First-principles data

PtAl2 (platinum dialuminide) (space group Fm-3m), bismuth impurity atoms dissolved, rich limits from the elemental reference phases or the onset of spontaneous vacancy formation, neglecting secondary compound phases | PBEsol on r²SCAN geometries (remark: the same calculation in r2SCAN missed its lab check) | Pt-rich equilibrium activation enthalpy of diffusion via V_Al, with its most stable site as the zero of energy 1.67 eV | activation energy for Al-vacancy-mediated diffusion at equilibrium under Al-rich conditions, referenced to the most stable site 4.22 eV